Computed values

1. Hf3ZrO8 [Pmm2], -0.5% strain applied along the [001] axis: DFT-LDA distance from Zr to its farthest first-shell neighbor 2.323 angstrom, mean transverse strain ε_trans 0.060 %
2. monoclinic ZrO2 [P21/c], -1% uniaxial strain along [001]: DFT (PBEsol) distance from Zr to its farthest first-shell neighbor 2.239 angstrom, mean transverse strain ε_trans 0.185 %
3. ZrPt3Se8 [P2/m], (001)-plane biaxial strain: +1.6%: PBE+D3(BJ) distance from Zr to its farthest first-shell neighbor 2.702 angstrom, strain along the (001) plane normal -2.270 %
4. Zr5C2N3 [C2/m], -0.75% uniaxial strain along [100]: r2SCAN meta-GGA distance from Zr to its farthest first-shell neighbor 2.353 angstrom, mean transverse strain ε_trans 0.156 %
5. HfZrO4 [Pban], (100)-plane biaxial strain: -1%: DFT (PBE) distance from Zr to its farthest first-shell neighbor 2.079 angstrom, strain along the (100) plane normal 0.396 %
6. CuZr [Cm], (010)-plane biaxial strain: -1.5%: DFT (PBEsol) distance from Zr to its farthest first-shell neighbor 3.227 angstrom, strain along the (010) plane normal 1.462 %
7. ZrSi2O6 [C222], +1.2% biaxial strain in the (001) plane: r2SCAN meta-GGA distance from Zr to its farthest first-shell neighbor 1.956 angstrom, strain along the (001) plane normal -1.586 %
8. Cr3Hf2ZrN6 [Amm2], at 12 GPa: DFT (PBEsol) distance from Zr to its farthest first-shell neighbor 2.287 angstrom, volume strain ε_V -4.150 %
9. ZrPtS4 [P2/m], +1.5% strain applied along the [010] axis: PBE+D3(BJ) distance from Zr to its farthest first-shell neighbor 2.561 angstrom, mean transverse strain ε_trans -0.472 %
10. SrZrC2I2 [Cm], (001)-plane biaxial strain: +2.4%: PBE+D3(BJ) distance from Zr to its farthest first-shell neighbor 2.696 angstrom, strain along the (001) plane normal -1.348 %
11. ZrTiSi4 [F222]: DFT (PBE) distance from Zr to its farthest first-shell neighbor 2.890 angstrom
12. HfZr3O8 [Amm2], (010)-plane biaxial strain: +1.5%: DFT (PBEsol) distance from Zr to its farthest first-shell neighbor 2.089 angstrom, strain along the (010) plane normal -1.150 %
13. Hf2ZrTiN4 [Cm], +1.6% biaxial strain in the (001) plane: DFT (PBE) distance from Zr to its farthest first-shell neighbor 2.322 angstrom, strain along the (001) plane normal -1.012 %
14. Zr2CrSi6 [C222], (100)-plane biaxial strain: -1.2%: DFT (PBE) distance from Zr to its farthest first-shell neighbor 3.292 angstrom, strain along the (100) plane normal 0.648 %
15. PbZrO3 [Amm2], (001)-plane biaxial strain: -1.2%: DFT (PBE) distance from Zr to its farthest first-shell neighbor 2.251 angstrom, strain along the (001) plane normal 1.142 %
16. MgHfZr2 [Pmm2], P = 4 GPa: DFT (PBEsol) distance from Zr to its farthest first-shell neighbor 3.164 angstrom, volume strain ε_V -4.363 %
17. HfZrNb2N4 [Pmmm], (100)-plane biaxial strain: +2.25%: DFT (PBE) distance from Zr to its farthest first-shell neighbor 2.298 angstrom, strain along the (100) plane normal -1.890 %
18. Hf3ZrN4 [Cmmm]: DFT (PBE) distance from Zr to its farthest first-shell neighbor 2.309 angstrom
19. Zr8CN7 [C2/m], +2.4% strain applied along the [100] axis: DFT (PBE) distance from Zr to its farthest first-shell neighbor 2.354 angstrom, mean transverse strain ε_trans -0.608 %
20. Zr2TaCo2Si3 [Cmc21], (001)-plane biaxial strain: +1.6%: DFT (PBEsol) distance from Zr to its farthest first-shell neighbor 3.385 angstrom, strain along the (001) plane normal -0.979 %